DFT results

With r2SCAN+rVV10, we obtain for antipolar orthorhombic (Pbca) ZrO2 with La on 6.25% of the cation sites, compensating vacancies on 1.56% of the O sites and uncompensated vacancies on 3.12% of the O sites (stress-free, one quasi-random Zr30La2O61 cell) an effective coordination number of La of 6.1, a mean bond length of La of 2.417 Å, an effective coordination number of Zr of 6.5, a mean bond length of Zr of 2.145 Å, an effective coordination number of O of 3.3 and a mean bond length of O of 2.149 Å.
Calculations on antipolar orthorhombic (Pbca) Hf₀.₅Zr₀.₅O₂ doped with 12.5 cat.% La, charge-compensated by oxygen vacancies on 3.12% of the O sites (clamped to the polar phase's (001) plane at 0% biaxial strain, in its own lowest orientation, one quasi-random Hf14Zr14La4O62 cell) with r2SCAN+rVV10 yield an effective coordination number of La of 7.1, a mean bond length of La of 2.426 Å, an effective coordination number of Hf of 6.6, a mean bond length of Hf of 2.132 Å, an effective coordination number of Zr of 6.5 and a mean bond length of Zr of 2.143 Å.
With r2SCAN+rVV10, we obtain for perovskite-phase BaTiO₃ with La occupying 1 of the Ba sites and Al occupying 1 of the Ti sites in 8 formula units (one quasi-random cell, stress-free, space group R3m) (remark: not checked against measurements) an effective coordination number of La of 11.0, a largest displacement of La from its ideal site of 0.22 Å, a mean bond length of Ti of 1.966 Å, a shortest bond of Ti of 1.874 Å, an effective coordination number of Ti of 5.6 and a largest displacement of Ti from its ideal site of 0.16 Å.
With r2SCAN+rVV10, we obtain for La,Nb co-doped antipolar orthorhombic Pbca ZrO₂ with 6.25% La and 6.25% Nb on the cation sites (clamped to the polar phase's (001) plane at 0% biaxial strain, in its own lowest orientation, one quasi-random Zr28La2Nb2O64 cell) an effective coordination number of La of 6.9, a mean bond length of La of 2.379 Å, an effective coordination number of Zr of 6.8, a mean bond length of Zr of 2.151 Å, an effective coordination number of Nb of 6.7 and a mean bond length of Nb of 2.055 Å.